DFT results

r2SCAN+rVV10 predicts that a neutral Se atom on As's site in clean (110)-oriented InAs surface (surface supercell of 1.57 nm²) has a mean length of the Se atom's bonds to the host (in the top atomic layer) of 2.69 Å, a mean length of the Se atom's bonds to the host (in the second atomic layer) of 2.74 Å, a mean length of the Se atom's bonds to the host (in the third atomic layer) of 2.77 Å, a mean length of the Se atom's bonds to the host (in the fourth atomic layer) of 2.74 Å and a mean length of the Se atom's bonds to the host (in the sixth atomic layer) of 2.74 Å.